Calculated properties

PET-OMAD-S (machine-learned potential) run on BaSrNBr (space group R3m) finished: cell volume per atom = 25.7 Å³/atom
PET-MAD-S 1.6 (machine-learned potential) run on CuPtAg4 (space group C2/m, monoclinic) finished: G_Hill = 43.14 GPa, E_VRH = 115.1 GPa, Poisson's ratio νH in the Hill approximation = 0.334, polycrystalline longitudinal sound velocity = 3.817 km/s, transverse acoustic velocity vT in polycrystalline form = 1.904 km/s, θD from elastic constants = 252.2 K